DFT results

amorphous Ga-Zn oxide (Ga:Zn = 1:5), Zn atom (neighbours O at 1.95, 2.05, 2.12 and 2.42 Å; H at 1.74 Å; nearest metal Ga at 2.96 Å; 1.74 Å from the defect) at an O vacancy with one H 2.3 Å away (charge -1; as H on metal; the missing O was bonded to 2 Ga and 1 Zn; the metals nearest to the vacant site are Ga at 1.6 Å, Ga at 1.8 Å, Zn at 2.5 Å, Zn at 2.9 Å and Zn at 3.3 Å) / LAK on r2SCAN geometries (remark: such values missed their lab check; a learned potential made the glass; metals trap two of the electrons, and in HSE06 such forms are almost never as stable as charge +1) / ⁶⁷Zn quadrupole coupling constant (C_Q) 40.1 MHz / quadrupole asymmetry parameter η 0.28
amorphous InGaZnO_x (In/Ga/Zn molar ratio 2/1/3), Zn atom (bonded to 4 O; 3.61 Å from the defect) at interstitial H (charge -1; as H on metal; nearest metals Ga at 1.6 Å, Zn at 1.9 Å, Zn at 3.1 Å, In at 3.2 Å and In at 3.3 Å) / HSE06 on r2SCAN geometries (remark: such values missed their lab check; a learned potential made the glass; usually not the lowest form at this charge; includes a lasting rearrangement of the glass) / ⁶⁷Zn quadrupole coupling constant (C_Q) 18.8 MHz
amorphous indium-zinc oxide (1:3 In:Zn), Zn atom (bonded to 4 O at 1.87 to 2.03 Å), pristine, quenched model 7 / r2SCAN with semicore states (remark: such values missed their lab check; a learned potential made the glass) / ⁶⁷Zn quadrupole coupling constant (C_Q) -22.7 MHz
amorphous indium-zinc oxide (1:5 In:Zn), Zn atom (bonded to 4 O; 3.56 Å from the defect) at an O vacancy (charge +2; the missing O was bonded to 4 Zn; nearest metals Zn at 2.2 Å, Zn at 2.2 Å, Zn at 2.3 Å, Zn at 2.6 Å and In at 2.9 Å) / LAK on r2SCAN geometries (remark: such values missed their lab check; a learned potential made the glass) / ⁶⁷Zn quadrupole coupling constant (C_Q) -16.7 MHz